DFT results

With r²SCAN+rVV10, we obtain for the (131) surface of Rb2Sb3Te6 (C2/m) a surface energy of 0.3 J/m².

With r²SCAN+U, we obtain for the β′-molybdenum trioxide(001) surface (P21/c) a surface energy of 0.3 J/m².

With r2SCAN, we obtain for the (011) surface of Ho2Pt8B (Amm2) a surface energy of 1.6 J/m².

Calculations on the chalcopyrite BeSnAs2(112) surface with r2SCAN (remark: may be polar) yield a surface energy of 0.9 J/m².

Calculations on the NaErTi2O6(001) surface (Pmn21) with r²SCAN+rVV10 yield a surface energy of 1.5 J/m².

With r2SCAN, we obtain for the SrLa2O4(211) surface (Fd-3m) (remark: may be polar) a surface energy of 1.0 J/m².

With r²SCAN+rVV10, we obtain for the (010) surface of Cs2PtTe2 (Immm) a surface energy of 0.4 J/m².

Calculations on the (130) surface of alpha-NbO2 (I41/a) with r2SCAN yield a surface energy of 1.2 J/m².

Calculations on the Co2Ge3O8(010) surface (Pmn21) with r2SCAN yield a surface energy of 1.0 J/m².

With r2SCAN, we obtain for the In5Se8(100) surface (F-43m) a surface energy of 0.1 J/m².

Calculations on the Ce2Co3Ga5(011) surface (Ibam) with r2SCAN yield a surface energy of 1.3 J/m².

Calculations on the CaBiO3(11-2) surface (P21/c) with r²SCAN+rVV10 yield a surface energy of 1.0 J/m².

With r²SCAN+rVV10, we obtain for the Y3ZrO(111) surface (P4/mmm) a surface energy of 1.3 J/m².

Calculations on the CsAs2Te4(001) surface (P-1) with r²SCAN+rVV10 yield a surface energy of 0.2 J/m².

With r2SCAN, we obtain for the Tc4FeAl5(105) surface (Pmmm) a surface energy of 1.9 J/m².

Calculations on the ScHf2NbCo8(01-12) surface (R3m) with r2SCAN yield a surface energy of 2.5 J/m².